Simulation summary

Zr4Pt2N [Fd-3m] | r2SCAN meta-GGA | plasma frequency 1.03 eV | rms Fermi velocity 2.10 ×10⁵ m/s | resistivity times mean free path 103 ×10⁻¹⁶ Ω m²
intermetallic Ca3AuZn8 [R3m] | r2SCAN meta-GGA | plasma frequency 4.39 eV | rms Fermi velocity 6.14 ×10⁵ m/s | resistivity times mean free path 16.4 ×10⁻¹⁶ Ω m² | lowest plasma frequency 4.38 eV | highest plasma frequency 4.39 eV | resistivity times mean free path along best axis 16.3 ×10⁻¹⁶ Ω m²
FrCuCrTe3 [P21/m] | r²SCAN+rVV10 | plasma frequency 1.98 eV | rms Fermi velocity 4.26 ×10⁵ m/s | resistivity times mean free path 57.5 ×10⁻¹⁶ Ω m² | lowest plasma frequency 0.24 eV | highest plasma frequency 2.93 eV | resistivity times mean free path along best axis 26.5 ×10⁻¹⁶ Ω m²
CoPdGe2 [Pmc21] | r2SCAN meta-GGA | plasma frequency 2.27 eV | rms Fermi velocity 4.66 ×10⁵ m/s | resistivity times mean free path 48.6 ×10⁻¹⁶ Ω m² | lowest plasma frequency 1.67 eV | highest plasma frequency 3.13 eV | resistivity times mean free path along best axis 27.5 ×10⁻¹⁶ Ω m²